Calculated properties

Crystal; System; Method; Remark; Maximum height of the film's O atoms above its outermost cation plane [angstrom]
MFM capacitor at V = 0 (film: Pca21 ZrO2 (001), both electrodes: TiN (111) with Ti termination); 8 cation planes thick, rock-salt TiN strained to fit the film, abrupt single-domain model, polarization counted from cubic fluorite, with 1/2 H added for each outermost cation at its top interface, polarized toward the top interface, at the interface that the polarization points toward; r²SCAN+rVV10; "not checked against measurements; the film reconstructed here"; 1.53